- Mo5Al in P2/m: r²SCAN+D3(BJ)-ATM density of states within about 0.4 eV of the Fermi level 0.808 states/eV per atom
- WNb3S8 in C2/m: HSE06+D3(BJ) density of states within about 0.4 eV of the Fermi level 0.389 states/eV per atom
- In3AlAg4Mg2Sr2 in Cm: SOGGA density of states within about 0.4 eV of the Fermi level 0.416 states/eV per atom, energy of mixing from SrMgAg2In2 and SrMgAg2Al2 in the P-3m1 structure 2.329 meV/atom
- Sn2PbGeSe8 in P2/m, +1.5% shear strain between [100] and [010]: HSE03 density of states within about 0.4 eV of the Fermi level 0.432 states/eV per atom
- HfSc3Ga4Sb4 in I4mm, on the lattice of HfTi3Ga4Sb4: DFT (PBEsol) density of states within about 0.4 eV of the Fermi level 0.541 states/eV per atom
- Ga3Al3Ni4Ta2 in I4/mmm: DFT (LDA) density of states within about 0.4 eV of the Fermi level 0.420 states/eV per atom
- Ni6Ru3WMo2 in C2/m, (001) biaxial strain, ε_∥ = -3.6%, ε_⊥ = 0: DFT (PBEsol) density of states within about 0.4 eV of the Fermi level 0.810 states/eV per atom, energy relative to the unstrained cell 76.30 meV/atom, mean in-plane stress, positive in tension -30.41 GPa
- NiCoAl4 in P2/m: WC density of states within about 0.4 eV of the Fermi level 0.290 states/eV per atom
- SnSiGe2 in P-4m2: DFT (PBEsol) density of states within about 0.4 eV of the Fermi level 0.059 states/eV per atom, highest zone-centre vibration of the computed cell 366.9 cm⁻¹, energy of mixing from SiGe and SnGe in the F-43m structure 43.21 meV/atom
- Pd2Fe3 in I4/mmm: DFT (PBEsol) density of states within about 0.4 eV of the Fermi level 0.910 states/eV per atom, spin polarisation near the Fermi level -20.43 %, highest zone-centre vibration of the computed cell 297.7 cm⁻¹, largest spin moment on one atom 2.838 μB
- IrCoGe2 in Pmn21: optB88-vdW density of states within about 0.4 eV of the Fermi level 0.721 states/eV per atom, energy of mixing from CoGe and IrGe in the Pnma structure 4.898 meV/atom
- VTa2CN2 in Ama2: r²SCAN-L density of states within about 0.4 eV of the Fermi level 0.304 states/eV per atom
- Ta3Se in Pm-3n: DFT (LDA) density of states within about 0.4 eV of the Fermi level 0.511 states/eV per atom
- BiSn3Al2Au4Sb2 in I-42m, lattice fixed to that of Au4In2Sn3BiSb2: DFT (LDA) density of states within about 0.4 eV of the Fermi level 0.407 states/eV per atom
- Sn2Ag2Ba in Fmmm: vdW-DF2 density of states within about 0.4 eV of the Fermi level 0.465 states/eV per atom
- GeSi5C5Sn in P3m1, at 5 GPa: hybrid DFT (HSE06) density of states within about 0.4 eV of the Fermi level 0.096 states/eV per atom